Computed values

Rh(acac)3* → Rh(acac)2* + acac* on B-precovered Rh(111) (23.5 B/nm²), 1.57 nm² cell, acac: acetylacetonate by harmonic transition-state theory on rev-vdW-DF2 (remark: this method missed its lab check on clean surfaces' barriers; the surface itself rearranges; the layer has a lower arrangement that the search missed; the search may have missed a lower arrangement of the layer; DFT didn't follow the whole path; may be too fast, as any rise to the separated fragments isn't counted) -> log10 of the forward rate constant in s⁻¹ at 200 °C 3.2, log10 of the forward rate constant in s⁻¹ at 300 °C 4.9, log10 of the forward rate constant in s⁻¹ at 400 °C 6.1
N2O* dissociation to NO* + N* on CH3/Ru(0001) with 5.9 CH3 species/nm², lateral cell area: 1.02 nm² by harmonic transition-state theory on optB88-vdW//rev-vdW-DF2 (remark: the same calculation in rev-vdW-DF2 missed its lab check on clean surfaces' barriers) -> log10 of the forward rate constant in s⁻¹ at 200 °C 9.8, log10 of the forward rate constant in s⁻¹ at 300 °C 10.2, log10 of the forward rate constant in s⁻¹ at 400 °C 10.5, log10 of the reverse reaction rate per site in s⁻¹ at unit coverages and 300 °C -7.0, log10 of the reactive sticking coefficient at 300 °C, neglecting site blocking by the layer 0.0
ALD surface step H2O* + I* → HI* + OH* on Mo(110) with 6.2 nm⁻² of preadsorbed I, lateral cell area: 1.12 nm² by harmonic transition-state theory on RPBE//rev-vdW-DF2 (remark: the path may rise further; only an estimate, as no saddle converged) -> log10 of the forward rate constant in site⁻¹ s⁻¹ at 200 °C and unit coverages 2.1, log10 of the forward rate constant in site⁻¹ s⁻¹ at 300 °C and unit coverages 4.0, log10 of the forward rate constant in site⁻¹ s⁻¹ at 400 °C and unit coverages 5.3, log10 of the reverse reaction rate per site in s⁻¹ at unit coverages and 300 °C 13.1
the reaction Ir(Me-amd)(CO)2* → Ir(Me-amd)(CO)* + CO* on Ir(111) precovered with 7.4 O per nm², 1.61 nm² cell, Me-amd: N,N'-dimethylacetamidinate by harmonic transition-state theory on optB88-vdW//rev-vdW-DF2 (remark: the same calculation in rev-vdW-DF2 missed its lab check on clean surfaces' barriers; the barrier may be too high, as the path starts above the reactants' lowest state; may be too fast, as any rise to the separated fragments isn't counted) -> log10 of the forward rate constant in s⁻¹ at 200 °C 5.3, log10 of the forward rate constant in s⁻¹ at 300 °C 6.6, log10 of the forward rate constant in s⁻¹ at 400 °C 7.6, log10 of the reactive sticking coefficient at 300 °C, neglecting site blocking by the layer 0.0
the reaction W((CH3)3CN)* → W(CH3C(CH2)(CH3)N)* + H* on W(110) by harmonic transition-state theory on r²SCAN+rVV10//rev-vdW-DF2 (remark: the same calculation in rev-vdW-DF2 missed its lab check on barriers; a bond is so stretched that an adsorbate may be little more than its pieces; a ligand is bound by another atom than usual; the barrier may be too low, as DFT didn't follow the whole path) -> log10 of the forward rate constant in s⁻¹ at 200 °C 6.3, log10 of the forward rate constant in s⁻¹ at 300 °C 7.4, log10 of the forward rate constant in s⁻¹ at 400 °C 8.2
the reaction AlCl2I* → AlCl2* + I* on Al/Cu-terminated θ-CuAl2(101) by harmonic transition-state theory on r²SCAN+rVV10//rev-vdW-DF2 (remark: the same calculation in rev-vdW-DF2 missed its lab check on barriers) -> log10 of the forward rate constant in s⁻¹ at 200 °C 11.3, log10 of the forward rate constant in s⁻¹ at 300 °C 11.5, log10 of the forward rate constant in s⁻¹ at 400 °C 11.6, log10 of the reverse reaction rate per site in s⁻¹ at unit coverages and 300 °C 9.8, log10 of the reactive sticking coefficient at 300 °C 0.0
cleavage of adsorbed cyclo[CH(SiI2)CHCHCHCH] into adsorbed cyclopentadienyl and adsorbed SiI2 on the mixed Si/Ti-terminated Ti5Si3(0001) surface by harmonic transition-state theory on rev-vdW-DF2 (remark: this method missed its lab check on barriers; the surface itself rearranges; the program warned about an electronic state) -> log10 of the forward rate constant in s⁻¹ at 200 °C 4.7, log10 of the forward rate constant in s⁻¹ at 300 °C 6.1, log10 of the forward rate constant in s⁻¹ at 400 °C 7.2
adsorbed SiHCl3 → adsorbed SiCl3 + adsorbed H on Ni/Si-terminated NiSi(111) bearing 1.9 Me-amd ligands per nm², 1.54 nm² cell, Me-amd: N,N'-dimethylacetamidinate by harmonic transition-state theory on optB88-vdW//rev-vdW-DF2 (remark: the same calculation in rev-vdW-DF2 missed its lab check on clean surfaces' barriers; the layer rearranges into a higher form than its reference, and a lower one may exist; the search may have missed a lower arrangement of the layer; may be too fast, as any rise to the separated fragments isn't counted) -> log10 of the forward rate constant in s⁻¹ at 200 °C 6.0, log10 of the forward rate constant in s⁻¹ at 300 °C 7.1, log10 of the forward rate constant in s⁻¹ at 400 °C 7.8
SiH3CH3(ads) → CH3(ads) + SiH3(ads) on Si-terminated MoSi2(112) (tetragonal phase) precovered with 16.9×10¹⁴ Si atoms/cm², lateral cell area: 1.24 nm² by harmonic transition-state theory on RPBE//rev-vdW-DF2 (remark: the surface itself rearranges; the layer rearranges into a lower form than its reference; the layer has a lower arrangement that the search missed; counts from the reactant's rearranged layer; the top may be too high, as its layer is in a higher form than the reactant's; the reactant is unbound in this method, so this means little) -> log10 of the forward rate constant in s⁻¹ at 200 °C -4.6, log10 of the forward rate constant in s⁻¹ at 300 °C -1.8, log10 of the forward rate constant in s⁻¹ at 400 °C 0.2
the reaction Al(iPr-amd)* → Al* + iPr-amd* on Al-terminated NiAl(100), iPr-amd: N,N'-diisopropylacetamidinate by harmonic transition-state theory on RPBE//rev-vdW-DF2 -> log10 of the forward rate constant in s⁻¹ at 200 °C 10.5, log10 of the forward rate constant in s⁻¹ at 300 °C 11.0, log10 of the forward rate constant in s⁻¹ at 400 °C 11.4, log10 of the reverse reaction rate per site in s⁻¹ at unit coverages and 300 °C -0.4
the reaction H2O* + I* → HI* + OH* on Co/Si-terminated CoSi2(110) by harmonic transition-state theory on rev-vdW-DF2 (remark: this method missed its lab check on barriers) -> log10 of the forward rate constant in site⁻¹ s⁻¹ at 200 °C and unit coverages 6.8, log10 of the forward rate constant in site⁻¹ s⁻¹ at 300 °C and unit coverages 7.6, log10 of the forward rate constant in site⁻¹ s⁻¹ at 400 °C and unit coverages 8.2, log10 of the reverse reaction rate per site in s⁻¹ at unit coverages and 300 °C 11.1
the reaction SiH2Cl2* → SiH2Cl* + Cl* on Ni-terminated δ-Ni2Si(100) (axes b < a < c) precovered with 5.7 CO per nm², 1.05 nm² cell by harmonic transition-state theory on RPBE//rev-vdW-DF2 (remark: the layer rearranges into a higher form than its reference, and a lower one may exist; an adsorbed state may be short-lived; the barrier may be too high, as the path starts above the reactants' lowest state; the saddle has no imaginary mode on a rigid slab; the barrier may be too low, as DFT didn't follow the whole path) -> log10 of the forward rate constant in s⁻¹ at 200 °C 0.3, log10 of the forward rate constant in s⁻¹ at 300 °C 2.4, log10 of the forward rate constant in s⁻¹ at 400 °C 4.0
the reaction Ru(acac)2(CO)2* → Ru(acac)(CO)2* + acac* on Al-terminated RuAl(100) precovered with 2.5 CH3 per nm², 1.61 nm² cell, acac: acetylacetonate by harmonic transition-state theory on r²SCAN+rVV10//rev-vdW-DF2 (remark: the same calculation in rev-vdW-DF2 missed its lab check on clean surfaces' barriers; may be too fast, as any rise to the separated fragments isn't counted) -> log10 of the forward rate constant in s⁻¹ at 200 °C 4.5, log10 of the forward rate constant in s⁻¹ at 300 °C 6.1, log10 of the forward rate constant in s⁻¹ at 400 °C 7.3
reaction Si2H6* → 2 SiH3* on Ru/Si-terminated CsCl-type RuSi(110) precovered with 7.2 Cl per nm², lateral cell area: 0.97 nm² by harmonic transition-state theory on RPBE//rev-vdW-DF2 (remark: the surface itself rearranges; the layer rearranges into a higher form than its reference, and a lower one may exist) -> log10 of the forward rate constant in s⁻¹ at 200 °C 2.8, log10 of the forward rate constant in s⁻¹ at 300 °C 4.4, log10 of the forward rate constant in s⁻¹ at 400 °C 5.6, log10 of the reverse reaction rate per site in s⁻¹ at unit coverages and 300 °C 5.2
fragmentation of surface-bound Al(C2H5)3 into surface-bound Al(C2H5)2 and C2H5 on RhAl(110) with Al/Rh termination and a pre-existing Rh adlayer of 15.8 atoms nm⁻², lateral cell area: 1.01 nm² by harmonic transition-state theory on r²SCAN+rVV10//rev-vdW-DF2 (remark: the same calculation in rev-vdW-DF2 missed its lab check on clean surfaces' barriers; an adsorbed state may be short-lived; it may split as it lands; may be too fast, as any rise to the separated fragments isn't counted) -> log10 of the forward rate constant in s⁻¹ at 200 °C 11.4, log10 of the forward rate constant in s⁻¹ at 300 °C 11.7, log10 of the forward rate constant in s⁻¹ at 400 °C 11.8
reaction CoCl2* + Al* → AlCl* + CoCl* on Al/Co-terminated CoAl(110) precovered with 14.3 Al per nm², lateral cell area: 0.91 nm² by harmonic transition-state theory on optB88-vdW//rev-vdW-DF2 (remark: the same calculation in rev-vdW-DF2 missed its lab check on clean surfaces' barriers; an adsorbed state may be short-lived; it may split as it lands; the barrier may be too low, as DFT didn't follow the whole path; DFT didn't follow the whole path; may be too fast, as any rise to the separated fragments isn't counted) -> log10 of the forward rate constant in site⁻¹ s⁻¹ at 200 °C and unit coverages 13.0, log10 of the forward rate constant in site⁻¹ s⁻¹ at 300 °C and unit coverages 13.1, log10 of the forward rate constant in site⁻¹ s⁻¹ at 400 °C and unit coverages 13.1